{"compound": "Ga2Al4N5P", "space_group": "P3m1", "method": "PBEsol", "remark": "without LO-TO splitting", "top optical phonon [cm-1]": 780}
{"compound": "Cs2PuBr6", "space_group": "P-3m1", "method": "r2SCAN", "remark": "doubtful", "mean electron mass [m_e]": 2.59}
{"compound": "Ag2HfBr6", "space_group": "P-31m", "method": "HSE06+D3", "highest zone-centre vibration of the computed cell [cm⁻¹]": 196.2}
{"compound": "trigonal RbScGeBr6", "space_group": "P312, No. 149", "method": "PET-OMat-S (machine-learned potential)", "bulk modulus [GPa]": 12}